First-principles data

Q: What does r²SCAN-D4//ωB97X-D3(BJ) give for gaseous MnCp2 (name: bis(cyclopentadienyl)manganese) (remark: a ground state's spin is unsure)?
A: The ionization energy without geometry relaxation is 5.80 eV and the adiabatic ionisation potential (AIP) is 5.81 eV.

Q: What does PBE0-D3(BJ)//ωB97X-D3(BJ) give for gaseous HfF(NMe2) (name: (dimethylamido)fluorohafnium) (remark: not checked against measurements)?
A: The ionization energy without geometry relaxation is 6.57 eV, the adiabatic ionisation potential (AIP) is 6.33 eV, the vertical EA is 0.37 eV, the adiabatic electron affinity is 0.45 eV and the vertical detachment energy of the anion is 0.61 eV.

Task: estimate the PBE0-D3(BJ)//ωB97X-D3(BJ) result for gaseous BaF2 (name: barium difluoride) (remark: not checked against measurements).
Answer: ionization energy without geometry relaxation 10.60 eV, adiabatic ionisation potential (AIP) 9.98 eV, vertical EA 0.56 eV, adiabatic electron affinity 0.60 eV and vertical detachment energy of the anion 0.67 eV

Task: estimate the B2GP-PLYP-D3(BJ)//ωB97X-D3(BJ) result for gaseous LuI2 (name: lutetium diiodide) (remark: not checked against measurements).
Answer: ionization energy without geometry relaxation 6.84 eV, adiabatic ionisation potential (AIP) 6.77 eV and adiabatic electron affinity 1.88 eV

Q: What does r²SCAN-D4//ωB97X-D3(BJ) give for gaseous PN (name: phosphorus mononitride) (remark: this method's mean absolute error is over its lab check's limit)?
A: The ionization energy without geometry relaxation is 11.73 eV.

Task: estimate the CCSD(T)//ωB97X-D3(BJ) result for gaseous YH(vinyl)2 (name: hydridodivinylyttrium) (remark: not checked against measurements).
Answer: ionization energy without geometry relaxation 8.91 eV, adiabatic ionisation energy to the rearranged cation 5.65 eV, vertical EA 0.26 eV, adiabatic electron affinity 0.56 eV and vertical detachment energy of the anion 0.74 eV

Q: What does B2GP-PLYP-D3(BJ)//ωB97X-D3(BJ) give for gaseous Si(SiMe3)Cl3 (name: trichloro(trimethylsilyl)silane)?
A: The ionization energy without geometry relaxation is 9.70 eV and the adiabatic ionisation potential (AIP) is 8.82 eV.

Task: estimate the B2GP-PLYP-D3(BJ)//ωB97X-D3(BJ) result for gaseous Mo(CO)2(PMe3) (name: dicarbonyl(trimethylphosphine)molybdenum) (remark: not checked against measurements).
Answer: ionization energy without geometry relaxation 7.08 eV, adiabatic ionisation potential (AIP) 6.79 eV, vertical EA 0.81 eV, adiabatic electron affinity 0.90 eV and vertical detachment energy of the anion 0.90 eV

Q: What does B2GP-PLYP-D3(BJ)//ωB97X-D3(BJ) give for gaseous MgCp(SMe) (name: (cyclopentadienyl)(methanethiolato)magnesium) (remark: not checked against measurements)?
A: The ionization energy without geometry relaxation is 8.22 eV, the adiabatic ionisation potential (AIP) is 8.02 eV, the adiabatic electron affinity is 0.25 eV and the vertical detachment energy of the anion is 0.98 eV.

Task: estimate the B2GP-PLYP-D3(BJ)//ωB97X-D3(BJ) result for gaseous SiCl3(NH3) (name: amminetrichlorosilicon) (remark: not checked against measurements).
Answer: ionization energy without geometry relaxation 7.84 eV, adiabatic ionisation potential (AIP) 5.26 eV, vertical EA 1.19 eV, adiabatic electron affinity EA_ad (anion fragments into a weakly bound complex) 2.81 eV and vertical detachment energy of the anion (weakly bound fragments) 3.95 eV

Q: What does B2GP-PLYP-D3(BJ)//ωB97X-D3(BJ) give for gaseous CH2Br (name: bromomethyl radical) (remark: not checked against measurements)?
A: The ionization energy without geometry relaxation is 8.65 eV, the vertical EA is 0.12 eV, the adiabatic electron affinity is 0.80 eV and the vertical detachment energy of the anion is 1.71 eV.

Task: estimate the CCSD(T)//ωB97X-D3(BJ) result for gaseous ReOBr (name: bromooxorhenium) (remark: not checked against measurements).
Answer: ionization energy without geometry relaxation 8.80 eV, adiabatic ionisation potential (AIP) 8.79 eV, vertical EA 1.84 eV, adiabatic electron affinity 2.23 eV and vertical detachment energy of the anion 2.38 eV